Crystal, Space group, Functional, "Computed smallest direct band-gap energy Eg,dir [eV]"
ZnBe2Te3, "Imm2, orthorhombic", hybrid DFT (HSE06), 2.94